1. L10 HgPt, (110) slab, 12.6 Å thick film: DFT (PBEsol) (remark: doubtful) density of states within about 0.2 eV of the Fermi energy 0.363 states/eV per atom